Computed values

Within DFT (r2SCAN), Ca2Mg5Si8O22F2 in C2/m is found to have a bulk modulus of 88 GPa.
Within r2SCAN+rVV10, monoclinic C2H6BaN4O5 in P21/c is found to have a bulk modulus of 33 GPa.
Within DFT (r2SCAN), rhombohedral Hf4C2Bi in R-3m is found to have a bulk modulus of 137 GPa.
Within DFT (r2SCAN), tetragonal HfRh4Zn2Si in P4/mmm is found to have a bulk modulus of 216 GPa.